Computed values

| Formula | System | Method | Remark | Result |
|---|---|---|---|---|
| elementary step CH3NCH* + O* → CH3NC* + OH* on Cu(111) | - | optB88-vdW//rev-vdW-DF2 | not checked against measurements | reaction energy (each species adsorbed separately) -0.46 eV |
| scission of surface-bound COOH into surface-bound CO and OH on the Al/Rh termination of RhAl(110) | - | optB88-vdW//rev-vdW-DF2 | not checked against measurements | reaction energy (each species adsorbed separately) -0.93 eV |
| bare Rh(111) | reaction AlMe2* → AlMe* + Me* (further dissociation; following AlMe3 → AlMe2* + Me*; the grafted Al is bonded to three Rh of the surface), 0.99 nm² cell | RPBE//r²SCAN+rVV10 | not checked against measurements; its electronic state is in doubt; r2SCAN+rVV10's magnetism here may be an artefact | reaction energy 0.06 eV; reaction energy (to the product, at the best site found) -0.13 eV |
| H-covered Ge(110) | reaction SnH4(g) + H* → SnH3* + H2(g) (exchange with a surface group; the two bonds swap partners) at a surface Ge atom, 1.36 nm² cell | RPBE//r²SCAN+rVV10 | not checked against measurements; other bonds change too; the product isn't quite the equation's | reaction energy (from the separated reactants to the separated products) 0.48 eV; reaction energy (from the separated reactants to the adsorbed products, before desorption) 0.51 eV; desorption energy of the gaseous product -0.03 eV |